Calculated properties

Formula, Space group, Case, Functional, Remark, ΔE_sub [eV]
wakefieldite (YVO4), -, "yttrium-site dysprosium, 1/6 substitution", MS-PBEl, doubtful: it includes the strain energy of another functional's geometry, 0.62
MgHg2Te3, Cc, "tellurium-site bromine (site 1 of 3), 1/18 substitution", TM, doubtful: it includes the strain energy of another functional's geometry, -0.06
InGa4P4As, Cm, "gallium-site zinc (site 3 of 4), 1/12 substitution", PET-OMat-S (machine-learned potential), -, 0.48
Ta4V9, R-3m, "vanadium-site manganese (6-fold site), 1/36 substitution", SevenNet-0 (machine-learned potential), -, -0.59
Pb6CdTe7, I4/mmm, "lead-site gallium (site 2 of 3), 1/12 substitution", r2SCAN+rVV10, -, 1.09
TiRh3, Pm-3m, "Mo substituting for Rh, 1 in 24", PBEsol, -, 0.91
MgZr2In, P4/mmm, "magnesium-site zinc, 1/8 substitution", PET-OMat-S (machine-learned potential), -, -0.33
α-Co, P63/mmc, "substitutional antimony atom, 1/36 substitution", PBEsol, -, 0.43